When Mg incorporated on the Hg sublattice in intermetallic PtHg$_4$ (space group Im$\bar{3}$m) (25% Mg) is calculated with r²SCAN, the electronic density of states near the Fermi level (within about 0.4 eV) is 0.186 states/eV per atom. We ran r²SCAN+rVV10 on AuSb$_2$GaTe$_5$ (space group P3m1) and found that its electronic density of states near the Fermi level (within about 0.4 eV) is 0.376 states/eV per atom. We ran SevenNet-l3i5 (machine-learned potential) on neutral interstitial N in GeSi$_2$N$_4$ (space group Cc) (28-atom cell, from the pure elements) and found that its formation enthalpy is 3.64 eV. When a neutral Ge vacancy defect (site 5 of 9) in ordered Ge$_{0.9}$Si$_{0.1}$ (space group Cm) (30-atom cell) is calculated with LDA (remark: doubtful), the net spin magnetic moment per cell is 0.000 μB. When CoNiSi (cobalt nickel silicide) (space group Pnma) is calculated with PBE, the ΔE$_f$ is -0.44 eV per atom. We ran LDA on Cd2Sn2AsP3 (space group C2) (remark: doubtful: the gap is so narrow that the bands may be inverted) and found that its hole eff. mass (directional harmonic avg.) is 0.065 m₀. We ran PBE on a neutral As antisite on the N site in B$_2$NAs (space group P$\bar{4}$m2) (32-atom cell, from the pure elements) and found that its formation enthalpy is 0.22 eV. We ran HSE06 on ZnGeN2 (space group P3m1) and found that its calculated electronic band gap is 0.29 eV. In the lab, ZnGeN2 (orthorhombic, Pna21) shows a band gap of 3.3 eV.